Within TASK, an O vacancy with 2 N in place of 2 O beside it near the interface of monoclinic HfO2(001) on amorphous SiO2 (distance to interface 1 = 0.2 Å, in m-HfO2) (remark: one site in one model; involves a charge at which two N have bonded as N2 or its anion; the defect moves or rebonds away from this site; includes a wider rearrangement of the stack; the same calculation in HSE06 missed its lab check) is found to have a (+2/0) charge transition level above the VBM of monoclinic HfO2 of 1.91 eV.